DFT results

formula, system, method, remark, result
monoclinic HfO₂(001) hydroxylated to 7.6 bridged OH groups/nm², "C atom (bonded to 3 H and C; 4.4 Å above the adsorbate-free surface's top heavy atom) of intact adsorbed acetylacetone (enol), at a coverage of 0.95/nm²", r²SCAN+rVV10, "at best metastable, as a reacted form is lower", C–H bond length 1.09 Å; r(C-C) 1.50 Å
(101) surface of α-cristobalite SiO₂ with a single-silanol density of 4.9 nm⁻², "Sb atom (in C6H18Cl2GeSbSi2; bonded to Ge and 2 Si) of the adsorbed product of the step O-GeCl3* + Sb(SiMe3)3 → O-GeCl2(Sb(SiMe3)2)* + SiMe3Cl (earlier: GeCl4 binds at O-H and loses Cl as HCl), at a coverage of 0.61/nm²", r²SCAN+rVV10, the product may have lower forms, Sb–Ge bond length 2.59 Å; d_min(Sb–Si) 2.61 Å; longest Sb–Si bond 2.62 Å; Δz above the uppermost heavy atom of the adsorbate-free surface 1.4 Å
bare (101̄0) surface of AlN, "ordered monolayer of the phosphonic acid C18H39O3P (R-PO(OH)2 → RPO3H* + H*, R = octadecyl, H* on a surface anion), packing density 2.59 molecules/nm², 2 per supercell", rev-vdW-DF2, "this kind of calculation missed its lab check; such changes were mostly too negative; protons moved, so the layer isn't quite the equation's product", "ΔWF upon coating (vacuum-level offset, band bending not included) 1.05 eV"